Computed values

Task: estimate the DFT-LDA result for monoclinic Ga3AsPN (#4).
Answer: mixing energy relative to Ga3P2N and Ga3As2N in the Cmc21 structure 2.054 meV per atom